Computed values

PBE run on MgBeSe4 in P21/c finished: average nearest-neighbor distance at the 4-coordinate Se site = 2.564 Å
PBEsol run on Zn2CdMgSe4 in No. 6 finished: average nearest-neighbor distance at the 4-coordinate Se site = 2.526 Å